{"compound": "dissociative ionization of gas-phase RuH₂Cl₂ by electron impact to give RuHCl₂⁺ + H + 2e⁻", "method": "r2SCAN-D4//ωB97X-D3(BJ)", "remark": "not checked against measurements", "thermochemical threshold energy at 0 K [eV]": 11.99}
{"compound": "the first intermediate in the aqueous oxidation of the Ga-As bond of Ga(OH)2(H2O)-AsH2 (a cluster model of GaAs) by HO2⁻", "system": "3 further explicit waters, etchant at 1 mol/L, multistep oxidation; at this point: with the bond whole and no new group other than water on the metal after the oxidant has split", "method": "B3LYP-D4/C-PCM", "Ga-As distance (bond to the leaving group) [Å]": 2.495}
{"compound": "gaseous TeO2(OH)⁺", "system": "singlet, rearranged, cation of: hydroxodioxotellurium", "method": "ωB97X-D3(BJ)", "Hirshfeld charge on the Te atom [e]": 1.12}
{"compound": "gallium nitride", "system": "Pt on the Ga site, charge 0, spin 3/2, about C3v symmetry, nucleus: Pt with 4 N at 2.09 to 2.10 Å, part of the defect and with the most spin", "method": "HSE06", "remark": "transition-metal guests' couplings missed their lab check; much of the isotropic part may be the PAW potential's error; the orbital term is left out, and may be large", "isotropic ¹⁹⁵Pt hyperfine coupling a [MHz]": -1006}
{"compound": "H₂O(ads) on diamond(111) with one C–H bond per topmost C atom", "system": "associative (non-dissociative) adsorption at 1.14 nm⁻²", "method": "r2SCAN+rVV10", "deformation energy of the surface [eV]": 0.00, "deformation energy of the adsorbate [eV]": 0.00, "interaction energy of the deformed adsorbate and surface [eV]": -0.13, "nonlocal dispersion term of the adsorption energy [eV]": -0.07, "zero-point energy change on adsorption [eV]": 0.02, "highest harmonic wavenumber of the adsorbate [cm-1]": 3883}
{"compound": "antipolar o-HfO₂ (Pbca) with 3.12% Sr cation substitution compensated by 1.56% vacancies on the O sublattice", "system": "film constrained in plane to the (111) net of the polar phase, biaxially strained by -2%, own lowest-energy orientation, alloy modeled by one Hf₃₁SrO₆₃ SQS", "method": "LDA", "remark": "not checked against measurements", "calculated band gap (counting any defect levels) [eV]": 3.98}
{"compound": "CH₄* → CH₃* + H* on C49 TiSi₂(021) (Si-terminated, a < c < b setting)", "method": "optB88-vdW//rev-vdW-DF2", "remark": "not checked against measurements", "reaction energy (each species adsorbed separately) [eV]": -0.46}
{"compound": "Hf₀.₅Zr₀.₅O₂:Ga (Pca2₁, 6.25% cation-site substitution, 1.56% of O sites vacant for charge balance)", "system": "film orientation (001), biaxial strain -3%, alloy model: one Hf₁₅Zr₁₅Ga₂O₆₃ SQS, domain state: single, tensor axes: 1 = long axis, 3 = P direction from the fluorite reference", "method": "r2SCAN+rVV10", "remark": "not checked against measurements", "elastic constant C44 [GPa]": 82, "elastic constant C55 [GPa]": 87, "elastic constant C66 [GPa]": 136}
{"compound": "NF3 adsorbed on Si(100)-(2×1), with one NH2 and one H on each dimer, and every NH2 on the same side of the row", "system": "coverage 0.85 per nm², intact", "method": "rev-vdW-DF2//r2SCAN+rVV10", "remark": "not checked against measurements; at best metastable, as a reacted form is lower in r2SCAN+rVV10", "adsorption energy (negative if bound) [eV]": -0.15}
{"compound": "Mo(N(CH3)2)3 adsorbed on Mo(111)", "method": "rev-vdW-DF2", "net Bader charge on the adsorbate [e]": -0.74, "work function change on adsorption (one adsorbate per 1.55 nm²) [eV]": -0.56, "highest harmonic wavenumber of the adsorbate [cm-1]": 3036}
{"compound": "FeSi-type AlPt", "system": "no grain boundaries, completely diffuse surface scattering, orientation average", "method": "r2SCAN+SOC + a Boltzmann size-effect model", "remark": "not checked against measurements; its bulk resistivity comes from a calculation that missed its lab check; leaves out conduction by topological surface states", "thin-film resistivity at 295 K (5 nm thick) [μΩ cm]": 66.6, "thin-film resistivity at 295 K (10 nm thick) [μΩ cm]": 48.9, "thin-film resistivity at 295 K (20 nm thick) [μΩ cm]": 39.0, "thin-film resistivity at 295 K (50 nm thick) [μΩ cm]": 32.8}
{"compound": "gas-phase reaction Si(OMe)3(OEt) → SiH(OMe)3 + MeCHO", "method": "transition-state theory on ωB97M-V//PBE0-D3(BJ)", "remark": "not checked against measurements", "log10 of the high-pressure rate constant in s⁻¹ (200 °C)": -21.1, "log10 of the high-pressure rate constant in s⁻¹ (300 °C)": -15.1, "log10 of the high-pressure rate constant in s⁻¹ (400 °C)": -10.9}